First-principles data

reaction Mo(cyclo[C(CHCH3)CHCHCHCHCH])(PhEt)* → Mo(PhEt)* + cyclo[C(CHCH3)CHCHCHCHCH]* on Mo(111), PhEt: ethylbenzene by harmonic transition-state theory on optB88-vdW//rev-vdW-DF2 (remark: the same calculation in rev-vdW-DF2 missed its lab check on barriers; the barrier may be too low, as DFT didn't follow the whole path) -> log10 k_fwd (s⁻¹) at 200 °C 8.2, log10 k_fwd (s⁻¹) at 300 °C 9.0, log10 k_fwd (s⁻¹) at 400 °C 9.5, log10(k_rev/s⁻¹) at 300 °C, per site at unit coverages 6.1
reaction Ta((CH3)3CN)(N(CH3)2)N* → Ta((CH3)3CN)(N(CH3)2)* + N* on N-terminated ε-TaN(10-11) by harmonic transition-state theory on rev-vdW-DF2 (remark: this method missed its lab check on barriers) -> log10 k_fwd (s⁻¹) at 200 °C 0.3, log10 k_fwd (s⁻¹) at 300 °C 2.6, log10 k_fwd (s⁻¹) at 400 °C 4.1, log10(k_rev/s⁻¹) at 300 °C, per site at unit coverages 8.5
H loss from adsorbed Mo(NH) to give MoN* and H* on β-Mo2N(001) with Mo/N termination by harmonic transition-state theory on optB88-vdW//rev-vdW-DF2 (remark: the same calculation in rev-vdW-DF2 missed its lab check on barriers; the program warned about an electronic state) -> log10 k_fwd (s⁻¹) at 200 °C 4.2, log10 k_fwd (s⁻¹) at 300 °C 5.7, log10 k_fwd (s⁻¹) at 400 °C 6.8
surface reaction CH3OH(a) → CH3(a) + OH(a) over Al-terminated TiAl(110) (γ phase) by harmonic transition-state theory on optB88-vdW//rev-vdW-DF2 (remark: the same calculation in rev-vdW-DF2 missed its lab check on barriers; the program warned about an electronic state) -> log10 k_fwd (s⁻¹) at 200 °C 3.9, log10 k_fwd (s⁻¹) at 300 °C 5.6, log10 k_fwd (s⁻¹) at 400 °C 6.9, log10(k_rev/s⁻¹) at 300 °C, per site at unit coverages -6.4, log₁₀ of the surface reaction probability per collision from the gas phase at 300 °C -4.3
reaction Ru(C2H5)Cp(CO)* → Ru(C2H5)(CO)* + (Cp)* on Ru(0001) by harmonic transition-state theory on rev-vdW-DF2 (remark: this method missed its lab check on barriers; DFT didn't follow the whole path) -> log10 k_fwd (s⁻¹) at 200 °C 8.0, log10 k_fwd (s⁻¹) at 300 °C 9.0, log10 k_fwd (s⁻¹) at 400 °C 9.7, log10(k_rev/s⁻¹) at 300 °C, per site at unit coverages 1.1
reaction SiClF(a) → SiCl(a) + F(a) on δ-Ni2Si(100), Ni termination, b < a < c axis convention by harmonic transition-state theory on r2SCAN+rVV10//rev-vdW-DF2 (remark: the same calculation in rev-vdW-DF2 missed its lab check on barriers) -> log10 k_fwd (s⁻¹) at 200 °C 0.6, log10 k_fwd (s⁻¹) at 300 °C 2.7, log10 k_fwd (s⁻¹) at 400 °C 4.3, log10(k_rev/s⁻¹) at 300 °C, per site at unit coverages 9.5
reaction Ti(CH3CH(CH3)O)2* → Ti(CH3CH(CH3)O)* + CH3CH(CH3)O* on Al-terminated Al3Ti(110) by harmonic transition-state theory on optB88-vdW//rev-vdW-DF2 (remark: the same calculation in rev-vdW-DF2 missed its lab check on barriers; the program warned about an electronic state) -> log10 k_fwd (s⁻¹) at 200 °C 0.8, log10 k_fwd (s⁻¹) at 300 °C 2.9, log10 k_fwd (s⁻¹) at 400 °C 4.4, log10(k_rev/s⁻¹) at 300 °C, per site at unit coverages 9.6
dissociation of adsorbed SiH2Cl into adsorbed SiH2 and Cl on Rh(211) by harmonic transition-state theory on optB88-vdW//rev-vdW-DF2 (remark: the same calculation in rev-vdW-DF2 missed its lab check on barriers; a bond is so stretched that an adsorbate may be little more than its pieces) -> log10 k_fwd (s⁻¹) at 200 °C 11.9, log10 k_fwd (s⁻¹) at 300 °C 12.0, log10 k_fwd (s⁻¹) at 400 °C 12.0
*SiH2Br → *SiHBr + *H on t-MoSi2(112) (tetragonal phase, Si-terminated) by harmonic transition-state theory on optB88-vdW//rev-vdW-DF2 (remark: the same calculation in rev-vdW-DF2 missed its lab check on barriers) -> log10 k_fwd (s⁻¹) at 200 °C 4.9, log10 k_fwd (s⁻¹) at 300 °C 6.2, log10 k_fwd (s⁻¹) at 400 °C 7.2, log10(k_rev/s⁻¹) at 300 °C, per site at unit coverages 4.2
hfac* + NH3* → Hhfac* + NH2* on Cu(111), Hhfac: hexafluoroacetylacetone (enol), hfac: hexafluoroacetylacetonate by harmonic transition-state theory on r2SCAN+rVV10//rev-vdW-DF2 (remark: the same calculation in rev-vdW-DF2 missed its lab check on barriers; a lower minimum lies just before the saddle) -> log10(kf/s⁻¹) at 200 °C, per site at unit coverages 1.9, log10(kf/s⁻¹) at 300 °C, per site at unit coverages 3.6, log10(kf/s⁻¹) at 400 °C, per site at unit coverages 4.8
reaction Nb(N(CH3)2)5* + H* → Nb(N(CH3)2)4* + HN(CH3)2* on Si-terminated NbSi2(10-12) by harmonic transition-state theory on r2SCAN+rVV10//rev-vdW-DF2 (remark: the same calculation in rev-vdW-DF2 missed its lab check on barriers; the saddle is only one stage's, and another may be higher; DFT didn't follow the whole path) -> log10(kf/s⁻¹) at 200 °C, per site at unit coverages 7.7, log10(kf/s⁻¹) at 300 °C, per site at unit coverages 8.6, log10(kf/s⁻¹) at 400 °C, per site at unit coverages 9.2, log10(k_rev/s⁻¹) at 300 °C, per site at unit coverages -4.6
reaction Ni(CH2CHCH2)(Cp)* → Ni(cyclo[CCHCHCHCH])(CH2CHCH2)* + H* on Al/Ni-terminated NiAl(110) precovered with 3.2 I per nm², simulation cell of 0.94 nm² in the surface plane by harmonic transition-state theory on r2SCAN+rVV10//rev-vdW-DF2 (remark: the same calculation in rev-vdW-DF2 missed its lab check on clean surfaces' barriers) -> log10 k_fwd (s⁻¹) at 200 °C 5.2, log10 k_fwd (s⁻¹) at 300 °C 6.4, log10 k_fwd (s⁻¹) at 400 °C 7.3, log10 of the probability of reaction per impinging gas molecule at 300 °C, provided the layer does not block it -4.7
reaction Co(tmeda)Cl* → Co(tmeda)* + Cl* on Si-terminated CoSi2(111), tmeda: tetramethylethylenediamine by harmonic transition-state theory on optB88-vdW//rev-vdW-DF2 (remark: the same calculation in rev-vdW-DF2 missed its lab check on barriers; no saddle was found on the path) -> log10 k_fwd (s⁻¹) at 200 °C 12.0, log10 k_fwd (s⁻¹) at 300 °C 12.3, log10 k_fwd (s⁻¹) at 400 °C 12.6, log10(k_rev/s⁻¹) at 300 °C, per site at unit coverages 9.1
reaction Ti(N(CH3)2)2N* → Ti(N(CH3)2)N* + N(CH3)2* on N/Ti-terminated TiN(100) by harmonic transition-state theory on RPBE//rev-vdW-DF2 -> log10 k_fwd (s⁻¹) at 200 °C -6.9, log10 k_fwd (s⁻¹) at 300 °C -3.4, log10 k_fwd (s⁻¹) at 400 °C -0.9, log10(k_rev/s⁻¹) at 300 °C, per site at unit coverages 7.1
splitting of Co(CH2CHCH2)(CO)* into Co(CO)* + CH2CHCH2* on the mixed aluminum/cobalt-terminated CoAl(110) surface by harmonic transition-state theory on RPBE//rev-vdW-DF2 (remark: a structure isn't fully relaxed) -> log10 k_fwd (s⁻¹) at 200 °C 8.6, log10 k_fwd (s⁻¹) at 300 °C 9.6, log10 k_fwd (s⁻¹) at 400 °C 10.2, log10(k_rev/s⁻¹) at 300 °C, per site at unit coverages 5.9
reaction between surface-bound SiCl and H that leaves HCl and Si adsorbed on a PtSi(011) surface terminated by silicon (Miller indices for b < a < c) by harmonic transition-state theory on r2SCAN+rVV10//rev-vdW-DF2 (remark: the same calculation in rev-vdW-DF2 missed its lab check on barriers) -> log10(kf/s⁻¹) at 200 °C, per site at unit coverages -7.3, log10(kf/s⁻¹) at 300 °C, per site at unit coverages -3.7, log10(kf/s⁻¹) at 400 °C, per site at unit coverages -1.1, log10(k_rev/s⁻¹) at 300 °C, per site at unit coverages 10.5
the reaction Al(CH3)2* + WOCl4* → Al(CH3)2Cl* + WOCl3* on W(110) by harmonic transition-state theory on optB88-vdW//rev-vdW-DF2 (remark: the same calculation in rev-vdW-DF2 missed its lab check on barriers; the saddle is only one stage's, and another may be higher; the barrier may be too low, as DFT didn't follow the whole path; DFT didn't follow the whole path) -> log10(kf/s⁻¹) at 200 °C, per site at unit coverages 13.0, log10(kf/s⁻¹) at 300 °C, per site at unit coverages 12.7, log10(kf/s⁻¹) at 400 °C, per site at unit coverages 12.4, log10(k_rev/s⁻¹) at 300 °C, per site at unit coverages 4.5
the reaction SiF* + H* → HF* + Si* on Ir(211) by harmonic transition-state theory on RPBE//rev-vdW-DF2 -> log10(kf/s⁻¹) at 200 °C, per site at unit coverages -9.4, log10(kf/s⁻¹) at 300 °C, per site at unit coverages -5.3, log10(kf/s⁻¹) at 400 °C, per site at unit coverages -2.5, log10(k_rev/s⁻¹) at 300 °C, per site at unit coverages 11.1
the reaction Ti(CH3)2* → Ti(CH2)(CH3)* + H* on Si-terminated TiSi(210) (axes b < c < a) by harmonic transition-state theory on optB88-vdW//rev-vdW-DF2 (remark: the same calculation in rev-vdW-DF2 missed its lab check on barriers) -> log10 k_fwd (s⁻¹) at 200 °C 3.1, log10 k_fwd (s⁻¹) at 300 °C 4.8, log10 k_fwd (s⁻¹) at 400 °C 6.1, log10(k_rev/s⁻¹) at 300 °C, per site at unit coverages 8.2
the reaction Ti(N(CH3)2)2Cl* → Ti(N(CH3)2)Cl* + N(CH3)2* on Si-terminated C54-TiSi2(111) by harmonic transition-state theory on RPBE//rev-vdW-DF2 -> log10 k_fwd (s⁻¹) at 200 °C 13.0, log10 k_fwd (s⁻¹) at 300 °C 13.1, log10 k_fwd (s⁻¹) at 400 °C 13.1, log10(k_rev/s⁻¹) at 300 °C, per site at unit coverages 11.1
reaction HCN* → CH* + N* on Si-terminated ZrSi2(021) (axes c < a < b) by harmonic transition-state theory on optB88-vdW//rev-vdW-DF2 (remark: the same calculation in rev-vdW-DF2 missed its lab check on barriers) -> log10 k_fwd (s⁻¹) at 200 °C 1.1, log10 k_fwd (s⁻¹) at 300 °C 3.3, log10 k_fwd (s⁻¹) at 400 °C 4.8, log10(k_rev/s⁻¹) at 300 °C, per site at unit coverages -6.9, log₁₀ of the surface reaction probability per collision from the gas phase at 300 °C 0.0
PF* → F* + P* on Ni/Si-terminated NiSi(111) by harmonic transition-state theory on rev-vdW-DF2 (remark: this method missed its lab check on barriers) -> log10 k_fwd (s⁻¹) at 200 °C 8.1, log10 k_fwd (s⁻¹) at 300 °C 8.9, log10 k_fwd (s⁻¹) at 400 °C 9.4, log10(k_rev/s⁻¹) at 300 °C, per site at unit coverages -6.0
the reaction CH3N(CH3)CH2CN(CH2)CH3* → CH3N(CH2)CCH2* + N(CH3)2* on Si-terminated NiSi2(111) by harmonic transition-state theory on r2SCAN+rVV10//rev-vdW-DF2 (remark: the same calculation in rev-vdW-DF2 missed its lab check on barriers) -> log10 k_fwd (s⁻¹) at 200 °C 7.5, log10 k_fwd (s⁻¹) at 300 °C 8.6, log10 k_fwd (s⁻¹) at 400 °C 9.4, log10(k_rev/s⁻¹) at 300 °C, per site at unit coverages 1.4
reaction of adsorbed TaF with adsorbed H to give adsorbed Ta and adsorbed HF on the Si-terminated (10-12) surface of TaSi2 by harmonic transition-state theory on RPBE//rev-vdW-DF2 (remark: only an estimate, as no saddle converged) -> log10(kf/s⁻¹) at 200 °C, per site at unit coverages -13.2, log10(kf/s⁻¹) at 300 °C, per site at unit coverages -8.2, log10(kf/s⁻¹) at 400 °C, per site at unit coverages -4.7
the reaction CH2NCH* → CH2N* + CH* on Al-terminated θ-CuAl2(001) by harmonic transition-state theory on optB88-vdW//rev-vdW-DF2 (remark: the same calculation in rev-vdW-DF2 missed its lab check on barriers) -> log10 k_fwd (s⁻¹) at 200 °C 0.6, log10 k_fwd (s⁻¹) at 300 °C 2.7, log10 k_fwd (s⁻¹) at 400 °C 4.2, log10(k_rev/s⁻¹) at 300 °C, per site at unit coverages -5.7
CH2CH(ads) → CH2(ads) + CH(ads) on Si-terminated t-WSi2(112) by harmonic transition-state theory on rev-vdW-DF2 (remark: this method missed its lab check on barriers; the surface itself rearranges) -> log10 k_fwd (s⁻¹) at 200 °C 5.0, log10 k_fwd (s⁻¹) at 300 °C 6.5, log10 k_fwd (s⁻¹) at 400 °C 7.5, log10(k_rev/s⁻¹) at 300 °C, per site at unit coverages 3.0
reaction RuCl* → Ru* + Cl* on Ru/Si-terminated CsCl-type RuSi(110) by harmonic transition-state theory on RPBE//rev-vdW-DF2 -> log10 k_fwd (s⁻¹) at 200 °C 2.3, log10 k_fwd (s⁻¹) at 300 °C 4.1, log10 k_fwd (s⁻¹) at 400 °C 5.4, log10(k_rev/s⁻¹) at 300 °C, per site at unit coverages 12.3
the reaction HI* + O* → OH* + I* on Al/Rh-terminated RhAl(110) by harmonic transition-state theory on RPBE//rev-vdW-DF2 -> log10(kf/s⁻¹) at 200 °C, per site at unit coverages 12.7, log10(kf/s⁻¹) at 300 °C, per site at unit coverages 12.7, log10(kf/s⁻¹) at 400 °C, per site at unit coverages 12.7, log10(k_rev/s⁻¹) at 300 °C, per site at unit coverages 1.5
reaction Al(CH3)2(Cp)* → Al(CH3)(Cp)* + CH3* on Al/Ir-terminated IrAl(110) by harmonic transition-state theory on rev-vdW-DF2 (remark: this method missed its lab check on barriers; close to its periodic image, so may depend on the cell's size) -> log10 k_fwd (s⁻¹) at 200 °C 10.0, log10 k_fwd (s⁻¹) at 300 °C 10.5, log10 k_fwd (s⁻¹) at 400 °C 10.9, log10(k_rev/s⁻¹) at 300 °C, per site at unit coverages 6.8, log₁₀ of the surface reaction probability per collision from the gas phase at 300 °C 0.0
formation of Al(N(CH3)2)2* and Cl* from Al(N(CH3)2)2Cl* on the RuAl(100) slab terminated by Al atoms by harmonic transition-state theory on RPBE//rev-vdW-DF2 -> log10 k_fwd (s⁻¹) at 200 °C 7.4, log10 k_fwd (s⁻¹) at 300 °C 8.5, log10 k_fwd (s⁻¹) at 400 °C 9.2, log10(k_rev/s⁻¹) at 300 °C, per site at unit coverages 9.9, log₁₀ of the surface reaction probability per collision from the gas phase at 300 °C 0.0
reaction N2* → 2 N* on Sc/Si-terminated ScSi(010) (axes c < a < b) by harmonic transition-state theory on optB88-vdW//rev-vdW-DF2 (remark: the same calculation in rev-vdW-DF2 missed its lab check on barriers; an earlier saddle may be higher; no saddle was found on the path) -> log10 k_fwd (s⁻¹) at 200 °C 11.3, log10 k_fwd (s⁻¹) at 300 °C 11.6, log10 k_fwd (s⁻¹) at 400 °C 11.8, log₁₀ of the surface reaction probability per collision from the gas phase at 300 °C 0.0
elementary step SiCl3N(CH3)2* → N(CH3)2* + SiCl3* on Si-terminated IrSi(011) (b < a < c setting) by harmonic transition-state theory on rev-vdW-DF2 (remark: this method missed its lab check on barriers; only an estimate, as no saddle converged; further bonds break past the saddle) -> log10 k_fwd (s⁻¹) at 200 °C 8.5, log10 k_fwd (s⁻¹) at 300 °C 9.2, log10 k_fwd (s⁻¹) at 400 °C 9.7, log10(k_rev/s⁻¹) at 300 °C, per site at unit coverages -1.8, log₁₀ of the surface reaction probability per collision from the gas phase at 300 °C -0.8